Formula & System & Functional & Remark & Result \\
\hline
InGaZnO$_{4}$ (amorphous) & Ga atom (bonded to 4 O; 2.38 Å from the defect) at interstitial H (charge +1; as a hydroxyl; nearest metals Ga at 2.4 Å, Ga at 2.5 Å, Zn at 2.7 Å, Ga at 3.0 Å and Ga at 3.1 Å) & r²SCAN & such values missed their lab check; a learned potential made the glass; the sign means little, as η is near 1 & ⁷¹Ga QCC (C_Q) 16.3 MHz; electric-field-gradient (EFG) asymmetry η 0.98 \\
amorphous In-Ga-Zn oxide (In:Ga:Zn = 1:3:2) & Ga atom (bonded to 4 O; 2.45 Å from the defect) at interstitial H (charge -1; as H on metal; nearest metals Ga at 1.6 Å, Ga at 2.5 Å, Zn at 2.8 Å, Zn at 2.9 Å and Zn at 3.4 Å) & r²SCAN & such values missed their lab check; a learned potential made the glass; usually not the lowest form at this charge; includes a lasting rearrangement of the glass & ⁷¹Ga QCC (C_Q) 13.6 MHz; electric-field-gradient (EFG) asymmetry η 0.82 \\
amorphous phase of In-Ga-Zn-O with 1:4:1 cation stoichiometry & Ga atom (bonded to 4 O at 1.80 to 2.00 Å), defect-free quenched configuration #2 & r²SCAN & such values missed their lab check; a learned potential made the glass; the sign means little, as η is near 1 & ⁷¹Ga QCC (C_Q) -25.4 MHz; electric-field-gradient (EFG) asymmetry η 0.93 \\
amorphous Ga2O3 & Ga atom (bonded to 4 O; 3.80 Å from the defect) at an O vacancy holding two H (charge +2; as one H on metal and a hydroxyl; the missing O was bonded to 3 Ga; nearest metals Ga at 1.8 Å, Ga at 1.8 Å, Ga at 2.6 Å, Ga at 3.1 Å and Ga at 3.5 Å) & r²SCAN & such values missed their lab check; a learned potential made the glass & ⁷¹Ga QCC (C_Q) 22.4 MHz; electric-field-gradient (EFG) asymmetry η 0.23 \\
amorphous phase of In-Ga-Zn-O with 1:1:2 cation stoichiometry & Ga atom (bonded to 4 O at 1.84 to 1.91 Å), defect-free quenched configuration #3 & LAK on r2SCAN geometries & such values missed their lab check; a learned potential made the glass; the sign means little, as η is near 1 & ⁷¹Ga QCC (C_Q) -11.5 MHz \\
amorphous Ga-Zn-O with Ga:Zn = 2:1 & Ga atom (bonded to 4 O at 1.83 to 1.86 Å), defect-free quenched configuration #1 & LAK on r2SCAN geometries & such values missed their lab check; a learned potential made the glass & ⁷¹Ga QCC (C_Q) -9.5 MHz \\
amorphous In-Ga-O with In:Ga = 2:1 & Ga atom (neighbours O at 1.77, 1.83, 1.87 and 1.91 Å; nearest metal In at 2.65 Å; 2.71 Å from the defect) at an O vacancy (charge +2; the missing O was bonded to 2 In and 2 Ga; nearest metals Ga at 2.2 Å, In at 2.6 Å, In at 2.7 Å, Ga at 2.7 Å and Ga at 3.4 Å) & LAK on r2SCAN geometries & such values missed their lab check; a learned potential made the glass & ⁷¹Ga QCC (C_Q) -26.8 MHz; electric-field-gradient (EFG) asymmetry η 0.47 \\
amorphous Ga-Zn oxide (Ga:Zn = 1:2) & Ga atom (bonded to 4 O at 1.84 to 1.89 Å), defect-free, quenched sample 1 & r²SCAN & such values missed their lab check; a learned potential made the glass & ⁷¹Ga QCC (C_Q) -21.9 MHz; electric-field-gradient (EFG) asymmetry η 0.87 \\